DFT results

| Crystal | Case | Theory | ρ [g/cm3] | Mean NN distance [Å] | Shortest Si–neighbor distance in the first coordination shell [Å] | First-shell Si bond distance (max.) [Å] | Strain averaged over the two transverse directions [%] | experiment |
|---|---|---|---|---|---|---|---|---|
| willemite-II Si3N4 | uniaxial strain ∥ [001]: +1.6% | DFT (PBE) | 3.395 | 1.757 | 1.756 | 1.760 | -0.547 | unstrained Si3N4 (hexagonal): density 3.2 g/cm³ (293 K) |